{"formula": "Np2BrF6", "sg": "C2/m", "xc": "r2SCAN+U", "Np spin moment magnitude (with SOC) [μ_B]": 2.91, "total m_s (with SOC) [μB per formula unit]": 6.74}
{"formula": "AmMnO₆Te", "sg": "C2/c, No. 15", "xc": "r2SCAN+U", "Mn spin moment magnitude (with SOC) [μ_B]": 3.43, "Am spin moment magnitude (with SOC) [μ_B]": 5.22, "total m_s (with SOC) [μB per formula unit]": 9.85}
{"formula": "BiCSbSc₄", "sg": "Cmcm, No. 63", "xc": "DFT (r2SCAN)", "Sc spin moment magnitude (with SOC) [μ_B]": 0.17, "total m_s (with SOC) [μB per formula unit]": 1.36}
{"formula": "thallium nickel sulfide TlNi₂S₂", "sg": "I4/mmm, No. 139", "xc": "DFT (r2SCAN)", "Ni spin moment magnitude (with SOC) [μ_B]": 0.98, "S spin moment magnitude (with SOC) [μ_B]": 0.18}
{"formula": "europium gold germanide Eu₂AuGe₃", "sg": "Fmmm, No. 69", "xc": "DFT (r2SCAN)", "Eu spin moment magnitude (with SOC) [μ_B]": 6.78, "total m_s (with SOC) [μB per formula unit]": 13.93}
{"formula": "lithium barium neptunium sulfide LiBa₂NpS₆", "sg": "C2/m, No. 12", "xc": "r2SCAN+rVV10", "Np spin moment magnitude (with SOC) [μ_B]": 1.41, "S spin moment magnitude (with SOC) [μ_B]": 0.12}
{"formula": "neptunium technetium silicide Np₂Tc₃Si₄", "sg": "P2₁/c, No. 14", "xc": "DFT (r2SCAN)", "Np spin moment magnitude (with SOC) [μ_B]": 3.18, "Tc spin moment magnitude (with SOC) [μ_B]": 0.18, "total m_s (with SOC) [μB per formula unit]": 6.46}
{"formula": "Cr-Ru-Pt compound CrRuPt₂", "sg": "P4/mmm, No. 123", "xc": "DFT (r2SCAN)", "Cr spin moment magnitude (with SOC) [μ_B]": 2.80, "Ru spin moment magnitude (with SOC) [μ_B]": 0.90, "total m_s (with SOC) [μB per formula unit]": 1.65}